When L12 Ag3Mg is calculated with r2SCAN+SOC (remark: not checked against measurements), the ballistic conductance per area (across the (001) plane) is 0.830 ×10¹⁵ S/m², the ballistic conductance per area (across the (110) plane) is 0.895 ×10¹⁵ S/m², the ballistic conductance per area (across the (111) plane) is 0.876 ×10¹⁵ S/m² and the ballistic conductance per area (mean over all planes) is 0.868 ×10¹⁵ S/m².
When the gas-phase reaction Sn(OiPr)4 + H2O → Sn(OH)(OiPr)3 + iPrOH is calculated with ωB97M(2)//PBE0-D3(BJ) (remark: not checked against measurements), the reaction enthalpy at 298 K is 8.4 kJ/mol.
We ran PBEsol + Boltzmann transport on 4H-silver (P6_3/mmc) and found that its phonon-limited resistivity at 673 K (along a) is 4.26 μΩ cm, its phonon-limited resistivity at 673 K (along c) is 4.04 μΩ cm and its phonon-limited resistivity at 673 K (averaged over directions) is 4.18 μΩ cm.
We ran r2SCAN ΔSCF on an In atom (neighbours O at 2.06, 2.10, 2.13 and 2.17 Å; H at 1.85 Å; nearest metal Ga at 3.10 Å; 1.85 Å from the defect) at an O vacancy holding one H (charge +1; as H on metal; the missing O was bonded to 2 In and 1 Zn; nearest metals In at 1.9 Å, In at 2.2 Å, Zn at 3.0 Å, Ga at 3.2 Å and In at 3.7 Å) in amorphous 3:1:1 indium-gallium-zinc oxide (remark: not checked against measurements; a learned potential made the glass; includes a lasting rearrangement of the glass; without the cell's charged background, about 0.2 eV higher per unit of positive charge) and found that its core-level In 3d binding-energy shift (relative to its element's mean in the defect-free film) is -0.16 eV.